DFT results

* α-Al<sub>2</sub>O<sub>3</sub> (0001) (hydroxylated, bridging OH: 15.3 nm⁻²), Nb atom (bonded to 5 O, and to O of the surface) of intact adsorbed Nb(OEt)5, adsorbed at an areal density of 0.73/nm²: r2SCAN ΔSCF on r2SCAN+rVV10 geometries (remark: not checked against measurements; less sure for a transition metal in a compound) initial-state part of the Nb 3d5/2 shift (relative to Nb bonded to 5 O in gaseous Nb(OEt)5) 0.34 eV